{"compound": "Zn4SeS3", "space_group": "P-43m", "system": "Pd on Zn's site, an ordered alloy", "method": "DD-RSH-CAM", "nearest-neighbour distance d_NN of Pd (neighbour: S), charge -2 [Å]": 2.38, "off-center displacement of Pd (charge state -2) [Å]": 0.87}